At the HSE06 on r2SCAN geometries level, an In atom (bonded to 5 O; 3.99 Å from the defect) at an O vacancy (charge 0; the missing O was bonded to 2 In and 1 Zn; nearest metals Zn at 1.7 Å, In at 1.8 Å, In at 2.2 Å, Zn at 2.7 Å and Zn at 3.1 Å) in InGaZnO₄ in the amorphous phase (remark: such values missed their lab check, which had only other elements; a learned potential made the glass) shows a nuclear quadrupole interaction constant C_Q(¹¹⁵In) of 340 MHz.
At the r2SCAN with semicore states level, an In atom (bonded to 6 O at 2.09 to 2.53 Å) in In-Ga-Zn oxide (amorphous, 2:1:1 metal atomic ratio) (pristine, quenched model 2) (remark: such values missed their lab check, which had only other elements; a learned potential made the glass) shows a nuclear quadrupole interaction constant C_Q(¹¹⁵In) of -251 MHz.
According to r2SCAN, an In atom (bonded to 5 O at 2.04 to 2.55 Å) in In₂O₃ in the amorphous phase (pristine, quenched model 2) (remark: such values missed their lab check, which had only other elements; a learned potential made the glass) has a nuclear quadrupole interaction constant C_Q(¹¹⁵In) of 300 MHz and a quadrupolar asymmetry parameter ηQ of 0.54.
According to r2SCAN, an In atom (bonded to 5 O; 3.89 Å from the defect) at an O vacancy (charge 0; the missing O was bonded to 1 In and 3 Zn; nearest metals Zn at 1.4 Å, Zn at 1.8 Å, Zn at 1.9 Å, In at 2.3 Å and Zn at 3.0 Å) in non-crystalline In-Zn oxide of metal composition In:Zn = 1:1 (remark: such values missed their lab check, which had only other elements; a learned potential made the glass) has a nuclear quadrupole interaction constant C_Q(¹¹⁵In) of -317 MHz and a quadrupolar asymmetry parameter ηQ of 0.16.